First-principles data

HSEsol predicts that the (0001) surface of Rh2In3 [P-3m1] (21.9 Å film) has a computed band gap of 0.00 eV.
r2SCAN-L predicts that AgZn2AlS4 [No. 121] has a mean electron effective mass of 0.22 electron masses.
DFT-HSE06 predicts that a (10-11) film of VB2 (about 8 Å thick, with Ta for the outermost V) has a density of states within about 0.2 eV of the Fermi level of 0.219 states/eV per atom.
vdW-DF3-opt1 predicts that As substituting for Te (4-fold site) in Sc2Te3 [P-1] (1 in 18) (remark: doubtful: it includes the strain energy of another functional's geometry) has a substitution energy of 0.99 eV.
rMS-RPBEl predicts that LaIr2 [No. 227] (remark: doubtful: it includes the strain energy of another functional's geometry) has a formation energy of -0.68 eV per atom.
DFT-r2SCAN predicts that Ta5MoSi8 [No. 38] has a density of 9.765 g/cm³, a mean distance to the nearest neighbour of 2.665 Å, a lattice constant a of 4.647 Å, a lattice constant b of 4.647 Å, a lattice constant c of 19.30 Å and a mean distance from Mo to its 10 nearest neighbours of 2.737 Å.
DFT-HSE06 gives N substituting for S (site 2 of 3) in Sn4Ge4S3Se5 [Pm] (1 in 6) a computed widest gap near the Fermi level of 0.964 eV and a computed gap between filled and empty levels of 0.000 eV.
GAM predicts that ThSi2(11-20) surface [No. 191] (film 12.3 angstroms in thickness) has a work function of 3.63 eV.